Computed values

AuAsO3 (Pnna) by r²SCAN => bulk modulus 17 GPa
Mn4Tl3As4 (I4/mmm) by r²SCAN => bulk modulus 31 GPa
FeV(BO3)2 (P21/c) by r2SCAN+U => bulk modulus 200 GPa
tetragonal ScVN2 (I41/amd, no. 141) by PBEsol => bulk modulus 248 GPa
trigonal ZrTi3C2 (P-3m1, no. 164) by r²SCAN => bulk modulus 133 GPa
Na2CoFeO6 (C2/m) by r²SCAN => bulk modulus 122 GPa
trigonal MoAgAsS (P3m1, no. 156) by r2SCAN+rVV10 => bulk modulus 104 GPa
orthorhombic LuZrMnB6 (Pbam, no. 55) by r²SCAN => bulk modulus 236 GPa
tetragonal MnNbO4 (I41md, no. 109) by r2SCAN+U => bulk modulus 185 GPa
orthorhombic FeNi2 (Cmmm, no. 65) by r²SCAN => bulk modulus 199 GPa
FeB-type MnB by r²SCAN => bulk modulus 271 GPa
olivine MgFeSiO4 by r2SCAN+U => bulk modulus 137 GPa
orthorhombic CoNi8Si2 (Immm, no. 71) by r²SCAN => bulk modulus 212 GPa
hexagonal Sc2Mn3Si (P63/mmc, no. 194) by r²SCAN => bulk modulus 78 GPa
orthorhombic Mo3CrRh11Pt (Amm2, no. 38) by r²SCAN => bulk modulus 277 GPa
Ba3MoTc2O9 (P63/mmc) by r²SCAN => bulk modulus 145 GPa